DFT results

At the ωB97M-V//r2SCAN+rVV10 level, the reaction Ti* + SnCl4(g) → [1 Sn in Ti's place]* + TiCl4(g) at a top Ti atom (originally bonded to 5 O) on adsorbate-free anatase TiO₂(101) (1.55 nm² supercell) (remark: not checked against measurements) shows a conversion reaction energy of 1.82 eV.

According to TASK on r2SCAN geometries, hexagonal AlN (P63mc) in which Se substitutes for 1.39% of the N (dopant concentration 6.7×10²⁰ cm⁻³) (neutral dopant superlattice, lattice fixed at the undoped r2SCAN value, Cs site, without SOC) (remark: not checked against measurements; one dopant per cell can't show mixed charge states) has a number of free carriers per dopant atom in the host bands of 0.00.

According to DFT-HSE06, Ga on Si's site next to interstitial Li in α-quartz SiO2 in P3221 (charge -1, spin 1/2, about C1 symmetry, nucleus: Li with 4 O at 1.80 to 2.05 Å and 1 Si at 2.63 Å, part of the defect, 2.74 Å from the atom with the most spin) (remark: this charge is never the stable one) has a smallest-magnitude principal value of the ⁷Li hyperfine tensor of 0.40 MHz, a ⁷Li A-tensor eigenvalue with the second-largest absolute value of 1.21 MHz and a largest-magnitude principal component of the ⁷Li HFC tensor of 3.49 MHz.

At the DFT-HSE06 level, substitutional Si on the Ga site near the interface of SiO₂ on the polar faces of GaN (depth 3.3 Å in the GaN, Ga-polar (0001) face against SiO₂, interface 1) (remark: one site in one model; shallow levels aren't counted) shows a most stable defect charge state with the Fermi energy at the valence-band maximum of GaN of 1 e and a q(EF = E_CBM), GaN of 0.00 e.